Calculated properties

1. LaScCu2O4 (P-3m1): AM05 (remark: doubtful) hole mass (harmonic mean over directions) 1.504 m_e
2. SrLiSF (P4/nmm): PET-MAD-S 1.6 (machine-learned potential) elastic constant C44 36.76 GPa, Poisson's ratio (Hill average) 0.235, longitudinal speed of sound in a polycrystal 5.377 km/s, transverse speed of sound in a polycrystal 3.163 km/s, elastic Debye temperature 401.9 K
3. In2Ge2Ga2TeSe5 (Amm2): PET-MAD-S 1.6 (machine-learned potential) volume 23.8 Å³/atom
4. TaMo2W3 (P4/mmm): SCAN density of states within about 0.2 eV of the Fermi level 0.417 states/eV per atom